compound  case  functional  remark  contribution of the gas-phase electronic energy to Δ‡G at T = 25 °C [kJ mol⁻¹]  ΔΔG‡_solv (continuum model, 25 °C) [kJ mol⁻¹]  vibrational zero-point term in the activation Gibbs energy at T = 25 °C [kJ mol⁻¹]  thermal enthalpy contribution to the Gibbs free energy of activation at 25 °C [kJ mol⁻¹]  entropic component of the activation free energy (−TΔS, 25 °C) [kJ mol⁻¹]
Si-O bond breaking by H3PO4(aq) in SiO2 modeled as a SiF3-OSi(OH)3 cluster  with 6 extra explicit water molecules and 1 M etchant, via an associative route  ωB97M-V/SMD//B3LYP-D4  this method missed its lab check; a lower path may exist  8.4  -47.3  11.4  -5.7  71.4